crystal, symmetry, functional, remark, formation energy [eV per atom], expt.
In3AlP4, Pmmm, RPBE, -, 0.14, -
cubic double perovskite Sr2MnWO6, Fm-3m, LDA, doubtful, -2.83, -
Sc2VS4Cl2, I4/mmm, PET-OMat-S (machine-learned potential), -, -1.39, -
Zr5SiN8, I-4, PET-OMat-S (machine-learned potential), -, -1.36, -
disilicon dinitride oxide (Si2N2O), Imm2, r²SCAN, -, -1.84, "Si2N2O (sinoite, Cmc21): formation enthalpy = -925 kJ/mol (298.15 K)"
Sr2HfSnO6, I4/m, PBEsol, -, -2.91, -
FeNi, Pm-3m, revTPSS, -, 0.09, -
alpha-bismuth oxide, -, MS2, doubtful: it includes the strain energy of another functional's geometry, -1.19, "formation enthalpy = -574 kJ/mol, or -1.19 eV/atom (monoclinic, 298 K)"
Zn3SeTe2, P63mc, SevenNet-l3i5 (machine-learned potential), -, -0.53, -
MnAg, R-3m, PET-OMat-S (machine-learned potential), not the ground state, 0.33, -
Fe11Ni, P-6m2, PET-OMat-S (machine-learned potential), -, 0.06, -
LaCuPS, P4/nmm, MACE-MPA-0 (machine-learned potential), -, -1.07, -